Simulation summary

Task: estimate the DFT (r2SCAN) result for HgZnS$_{2}$ (Pmn2$_{1}$, no. 31).
Answer: hole polaron mass 0.64 m_e

Q: What does DFT (r2SCAN) give for AgH3C5O3S (P-1)?
A: The hole polaron mass is 9.7 m_e.

Q: What does DFT (r2SCAN) give for Ti2Ni2InBi (I-42d)?
A: The hole polaron mass is 1.4 m_e.

Q: What does DFT (r2SCAN) give for kyanite (Al$_{2}$SiO$_{5}$)?
A: The hole polaron mass is 9.7 m_e.

Q: What does r2SCAN+rVV10 and r2SCAN give for ZnIn$_{4}$P$_{4}$S (R3m, no. 160)?
A: The hole polaron mass is 0.76 m_e.

Q: What does r2SCAN+rVV10 and r2SCAN give for SiH (P$\bar{3}$m1, no. 164)?
A: The hole polaron mass is 0.52 m_e.

Q: What does DFT (r2SCAN) give for InAlP$_{2}$ (I$\bar{4}$2d, no. 122)?
A: The hole polaron mass is 0.62 m_e.

Task: estimate the DFT (r2SCAN) result for ZnGaON (Pmc2$_{1}$, no. 26).
Answer: hole polaron mass 2.3 m_e

Q: What does DFT (r2SCAN) give for rhombohedral perovskite lanthanum gallium oxide?
A: The hole polaron mass is 4.4 m_e.

Q: What does DFT (r2SCAN) give for Ga2TiO5 (Cmcm)?
A: The hole polaron mass is 3.5 m_e.

Q: What does DFT (r2SCAN) give for Zr$_{3}$Ni$_{3}$Sb$_{4}$ (I$\bar{4}$3d, no. 220)?
A: The hole polaron mass is 1.2 m_e.

Task: estimate the r2SCAN+rVV10 and r2SCAN result for BaSr$_{2}$CaSe$_{4}$ (P2/m, no. 10).
Answer: hole polaron mass 1.2 m_e